Simulation summary

[HSE06] LiCa2NSe (space group P4/mmm): theoretical band gap = 1.9 eV
[r2SCAN] orthorhombic La2MnRhSi4 (space group Amm2): theoretical band gap = 0.0 eV
[HSE06] monoclinic Sr2Si2Se5 (space group P2_1/c): theoretical band gap = 2.9 eV
[HSE06] monoclinic Cs2VPoSe2 (space group C2/m): theoretical band gap = 1.7 eV
[r2SCAN] Ca2Ni3ZnAs4 (space group P-4m2): theoretical band gap = 0.0 eV
[HSE06] tetragonal ZnAlSb2 (space group I-42d): theoretical band gap = 0.0 eV
[HSE06] rhombohedral Fr4KLiGa2F12 (space group R-3m): theoretical band gap = 8.1 eV
[HSE06] rhombohedral CaSn3Cl8 (space group R-3m): theoretical band gap = 3.4 eV
[HSE06] tetragonal Cs2SrCaAs2 (space group P-4m2): theoretical band gap = 1.9 eV
[HSE06] Sm2BiHO (space group I-4m2) (remark: 4f levels left out): theoretical band gap = 0.0 eV
[r2SCAN] La2NiRh2Si3 (space group Amm2): theoretical band gap = 0.0 eV
[HSE06] monoclinic C2H8AuClN4S2 (space group C2/c): theoretical band gap = 4.0 eV